With r²SCAN, we obtain for interstitial H near the interface of Al2O3 on Al0.25Ga0.75N(0001) (5.0 Å into the amorphous Al2O3 from interface 1, the Ga face, (0001), of Al0.25Ga0.75N against Al2O3, bonded to 1 O at charge +1, bonded to 2 Al at charge -1) (remark: one site in one model; its depth differs with its charge; the same calculation in HSE06 missed its lab check) a transition level above valence band of Al0.25Ga0.75N (+1/-1) of 2.50 eV.
Calculations on H interstitial near Si$_3$N$_4$ on both polar faces of Al$_{0.25}$Ga$_{0.75}$N (inside the a-Si$_3$N$_4$ film, 5.4 Å from its boundary with nitrogen-face Al$_{0.25}$Ga$_{0.75}$N(000-1) (interface no. 2), bonding partners 1 N at net charge +1, 1 Si at net charge -1) with HSE (remark: one site in one model; one charge is only metastable; includes a wider rearrangement of the stack; not converged with the cell's size; this method missed its lab check) yield a transition level above valence band of Al0.25Ga0.75N (+1/0) of 4.54 eV, a transition level below conduction band of Al0.25Ga0.75N (+1/0) of -0.82 eV, a transition level above valence band of amorphous Si3N4 (+1/0) of 3.84 eV and a transition level below conduction band of amorphous Si3N4 (+1/0) of 0.60 eV.